First-principles data

gaseous IrCl3Br (name: bromotrichloroiridium) was studied in ωB97X-D3(BJ) (remark: a ground state's spin is unsure), where its Ir-Cl distance (center to ligand) equals 2.213 Å, its Ir-Br distance equals 2.347 Å, its smallest Br-Ir-Cl angle equals 92 degrees, its largest Br-Ir-Cl angle equals 159 degrees, its smallest Cl-Ir-Cl angle equals 92 degrees and its largest Cl-Ir-Cl angle equals 161 degrees. Within PBE0-D3(BJ), gaseous [IrCl(CO)2]2 is found to have a Ir-Cl distance (centre to ligand) of 2.385 Å, a Ir-C distance (centre to ligand) of 1.831 Å, an intrinsic atomic orbital charge on the central Ir of 0.38 e, a Bader charge on the central Ir of 0.66 e and a distance between the two central atoms of 3.571 Å. Within ωB97X-D3(BJ), the silylation channel of the gas-phase IrCl3 + SiH4 reaction leading to Ir(SiH3)Cl2 + HCl is found to have a Ir-Cl distance (reacting bond in the first reactant) of 2.18 Å, a Ir-Cl Mayer bond order (reacting bond in the first reactant) of 1.14, a Hirshfeld charge on the Ir in the first reactant of 0.28 e, a H-Si distance (reacting bond in the second reactant) of 1.48 Å and a H-Si Mayer bond order (reacting bond in the second reactant) of 0.96. Within ωB97X-D3(BJ), gaseous IrCl2Br⁻ (doublet, anion of: bromodichloroiridium) (remark: a ground state's spin is unsure) is found to have a Ir-Cl distance (center to ligand) of 2.273 Å, a Ir-Br distance of 2.372 Å, a smallest Br-Ir-Cl angle of 95 degrees, a largest Br-Ir-Cl angle of 96 degrees and a Cl-Ir-Cl angle of 169 degrees. Within ωB97X-D3(BJ), the gas-phase protolysis Ir(MeCp)(cod) + HCl → Ir(cod)Cl + MeCpH (MeCpH: 1-methylcyclopentadiene, cod: 1,5-cyclooctadiene) is found to have a Ir-Cl distance (new bond in the first product) of 2.29 Å, a Ir-Cl Mayer bond order (new bond in the first product) of 0.84, a Hirshfeld charge on the Ir in the first product of 0.24 e, a H-C distance (new bond in the second product) of 1.11 Å and a H-C Mayer bond order (new bond in the second product) of 0.92. the gas-phase ligand exchange IrCp(CO)2 + AlCl3 → IrCl(CO)2 + AlCpCl2 was studied in ωB97X-D3(BJ), where its Ir-Cl distance (new bond in the first product) equals 2.23 Å, its Ir-Cl Mayer bond order (new bond in the first product) equals 0.98, its Hirshfeld charge on the Ir in the first product equals 0.11 e, its Al-C distance (new bond in the second product) equals 2.19 Å, its Al-C Mayer bond order (new bond in the second product) equals 2.18 and its Hirshfeld charge on the Al in the second product equals 0.46 e. the reactant-side complex (gas-phase insertion, IrCl(CO)3 + SiH2 → Ir(SiH2Cl)(CO)3) (spin singlet) was studied in ωB97X-D3(BJ), where its Ir-Cl distance (bond that the reaction breaks) equals 2.40 Å, its Ir-Cl Mayer bond order (bond that the reaction breaks) equals 0.64, its Ir-Si distance (bond that the reaction forms) equals 2.23 Å, its Ir-Si Mayer bond order (bond that the reaction forms) equals 1.24, its Si-Cl distance (bond that the reaction forms) equals 3.10 Å and its Si-Cl Mayer bond order (bond that the reaction forms) equals 0.12. Within ωB97X-D3(BJ), the gas-phase insertion IrCl(CO)3 + SiH2 → Ir(SiH2Cl)(CO)3 is found to have a Ir-Cl distance (reacting bond in the first reactant) of 2.33 Å, a Ir-Cl Mayer bond order (reacting bond in the first reactant) of 0.75 and a Hirshfeld charge on the Ir in the first reactant of 0.00 e. Within ωB97X-D3(BJ), gaseous IrCl2(NH2) (name: amidodichloroiridium) is found to have a Ir-Cl distance (center to ligand) of 2.183 Å, a Ir-N distance of 1.791 Å, a Cl-Ir-Cl angle of 125 degrees and a Cl-Ir-N angle of 117 degrees. Within ωB97X-D3(BJ), the product complex for the gas-phase ligand-exchange reaction IrCl(CO)3 + AlH3 → IrH(CO)3 + AlH2Cl (spin singlet) is found to have a Ir-Cl distance (bond that the reaction breaks) of 3.93 Å, a Ir-Cl Mayer bond order (bond that the reaction breaks) of 0.00, a Al-H distance (bond that the reaction breaks) of 1.92 Å, a Al-H Mayer bond order (bond that the reaction breaks) of 0.29, a Ir-H distance (bond that the reaction forms) of 1.67 Å and a Ir-H Mayer bond order (bond that the reaction forms) of 0.55. Within ωB97X-D3(BJ), the homogeneous gas-phase conversion of Ir(acac)(CO)2 and SiCl4 into IrCl(CO)2 and SiCl3OC(CH3)(CHC(CH3)(O)) by exchange of ligands (acac: acetylacetonate) is found to have a Ir-Cl distance (new bond in the first product) of 2.23 Å, a Ir-Cl Mayer bond order (new bond in the first product) of 0.98, a Hirshfeld charge on the Ir in the first product of 0.11 e, a Si-O distance (new bond in the second product) of 1.72 Å, a Si-O Mayer bond order (new bond in the second product) of 1.65 and a Hirshfeld charge on the Si in the second product of 0.38 e. Within ωB97X-D3(BJ), the post-reaction complex of the gas-phase protolysis IrCl(CO)3 + CH3OH → Ir(CH3O)(CO)3 + HCl (spin singlet) is found to have a Ir-Cl distance (bond that the reaction breaks) of 3.50 Å, a Ir-Cl Mayer bond order (bond that the reaction breaks) of 0.05, a H-O distance (bond that the reaction breaks) of 1.05 Å, a H-O Mayer bond order (bond that the reaction breaks) of 0.69, a Ir-O distance (bond that the reaction forms) of 2.08 Å and a Ir-O Mayer bond order (bond that the reaction forms) of 0.43. Within ωB97X-D3(BJ), IrCl3 + Zn(C2H5)2 → Ir(C2H5)Cl2 + Zn(C2H5)Cl (gas-phase ligand exchange) is found to have a Ir-Cl distance (reacting bond in the first reactant) of 2.18 Å, a Ir-Cl Mayer bond order (reacting bond in the first reactant) of 1.14, a Hirshfeld charge on the Ir in the first reactant of 0.28 e, a Zn-C distance (reacting bond in the second reactant) of 1.96 Å, a Zn-C Mayer bond order (reacting bond in the second reactant) of 0.97 and a Hirshfeld charge on the Zn in the second reactant of 0.48 e. Within ωB97X-D3(BJ), the reaction of IrCl(CO)3 with CH3OH to form Ir(CH3O)(CO)3 and HCl in the gas phase is found to have a Ir-Cl distance (reacting bond in the first reactant) of 2.33 Å, a Ir-Cl Mayer bond order (reacting bond in the first reactant) of 0.75, a Hirshfeld charge on the Ir in the first reactant of 0.00 e, a H-O distance (reacting bond in the second reactant) of 0.96 Å and a H-O Mayer bond order (reacting bond in the second reactant) of 0.98. Within ωB97X-D3(BJ), the gas-phase insertion reaction of SiH2 with IrCl3 giving Ir(SiH2Cl)Cl2 is found to have a Ir-Cl distance (reacting bond in the first reactant) of 2.18 Å, a Ir-Cl Mayer bond order (reacting bond in the first reactant) of 1.14 and a Hirshfeld charge on the Ir in the first reactant of 0.28 e.